Calculated properties

When a 5-layer stack of WSe2 in AbA CaC BcB AbA BaB stacking (stacking listed bottom to top, anions in uppercase) is calculated with rev-vdW-DF2 with spin-orbit coupling (remark: not checked against measurements), the conduction band edge at a fraction 0.56 of the path from Γ to K with respect to the vacuum level above the slab is -4.074 eV, the fraction of the CBM state localized on layer 1 from the bottom is 2 %, the fraction of the CBM state localized on layer 2 from the bottom is 12 %, the fraction of the CBM state localized on layer 3 from the bottom is 31 %, the fraction of the CBM state localized on layer 4 from the bottom is 44 % and the fraction of the CBM state localized on layer 5 from the bottom is 11 %. We ran rev-vdW-DF2 with spin-orbit coupling on a 5-layer stack of GaS in AbbA BccB AbbA BccB AbbA stacking (stacking listed bottom to top, anions in uppercase) (remark: not checked against measurements) and found that its CBM energy at the Γ point referenced to the top-surface vacuum level is -4.181 eV, its fraction of the CBM state localized on layer 1 from the bottom is 14 %, its fraction of the CBM state localized on layer 2 from the bottom is 23 %, its fraction of the CBM state localized on layer 3 from the bottom is 27 %, its fraction of the CBM state localized on layer 4 from the bottom is 23 % and its fraction of the CBM state localized on layer 5 from the bottom is 14 %. We ran rev-vdW-DF2 with spin-orbit coupling on a 5-layer stack of WS2 in AbA BcB AbA BaB AbA stacking (sites lettered from the bottom, anions in capitals) (remark: not checked against measurements) and found that its conduction band edge at a fraction 0.53 of the path from Γ to K with respect to the vacuum level above the slab is -4.361 eV, its fraction of the CBM state localized on layer 1 from the bottom is 11 %, its fraction of the CBM state localized on layer 2 from the bottom is 22 %, its fraction of the CBM state localized on layer 3 from the bottom is 41 %, its fraction of the CBM state localized on layer 4 from the bottom is 16 % and its fraction of the CBM state localized on layer 5 from the bottom is 10 %. We ran HSE06 on r2SCAN+rVV10 geometries on a 5-layer stack of InSe in AbbA BccB CaaC AbbA BccB stacking (sites lettered from the bottom, anions in capitals) (remark: not checked against measurements) and found that its CBM energy at the Γ point referenced to the top-surface vacuum level is -4.449 eV, its fraction of the CBM state localized on layer 1 from the bottom is 12 %, its fraction of the CBM state localized on layer 2 from the bottom is 22 %, its fraction of the CBM state localized on layer 3 from the bottom is 27 %, its fraction of the CBM state localized on layer 4 from the bottom is 24 % and its fraction of the CBM state localized on layer 5 from the bottom is 14 %. We ran r2SCAN+rVV10 on a 5-layer stack of BN in Ab Ba Cb Ba Ab stacking (stacking listed bottom to top, anions in uppercase) (remark: not checked against measurements) and found that its E_CBM at M w.r.t. the vacuum above the top surface is -1.209 eV, its fraction of the CBM state localized on layer 1 from the bottom is 13 %, its fraction of the CBM state localized on layer 2 from the bottom is 25 %, its fraction of the CBM state localized on layer 3 from the bottom is 25 %, its fraction of the CBM state localized on layer 4 from the bottom is 25 % and its fraction of the CBM state localized on layer 5 from the bottom is 13 %. We ran HSE06 on r2SCAN+rVV10 geometries on a 5-layer stack of MoS2 in AbA CaC AbA BaB AcA stacking (stacking listed bottom to top, anions in uppercase) (remark: not checked against measurements) and found that its energy of the conduction band bottom at K with the top-side vacuum level set to zero is -4.321 eV, its fraction of the CBM state localized on layer 1 from the bottom is 0.00 %, its fraction of the CBM state localized on layer 2 from the bottom is 100 %, its fraction of the CBM state localized on layer 3 from the bottom is 0.00 %, its fraction of the CBM state localized on layer 4 from the bottom is 0.00 % and its fraction of the CBM state localized on layer 5 from the bottom is 0.00 %. We ran HSE06 on r2SCAN+rVV10 geometries on 5L-MoSe2 (AbA BcB CaC AbA BcB) (stacking listed bottom to top, anions in uppercase) (remark: not checked against measurements) and found that its conduction band edge at a fraction 0.56 of the path from Γ to K with respect to the vacuum level above the slab is -4.022 eV, its fraction of the CBM state localized on layer 1 from the bottom is 24 %, its fraction of the CBM state localized on layer 2 from the bottom is 39 %, its fraction of the CBM state localized on layer 3 from the bottom is 26 %, its fraction of the CBM state localized on layer 4 from the bottom is 10 % and its fraction of the CBM state localized on layer 5 from the bottom is 2 %. When a 5-layer stack of GaSe in AbbA CaaC AbbA CaaC AbbA stacking (stacking listed bottom to top, anions in uppercase) is calculated with r2SCAN+rVV10 (remark: not checked against measurements), the CBM energy at the Γ point referenced to the top-surface vacuum level is -3.809 eV, the fraction of the CBM state localized on layer 1 from the bottom is 13 %, the fraction of the CBM state localized on layer 2 from the bottom is 23 %, the fraction of the CBM state localized on layer 3 from the bottom is 28 %, the fraction of the CBM state localized on layer 4 from the bottom is 23 % and the fraction of the CBM state localized on layer 5 from the bottom is 13 %.